formula; symmetry; theory; result
WMo3Te4Se4; P3m1; r²SCAN+rVV10; distance to the next valence band 0.11 eV
dolomite-type MgCd(CO3)2; R-3; HSE06; "calculated least direct gap 6.51 eV; calculated band gap with spin-orbit coupling 5.69 eV"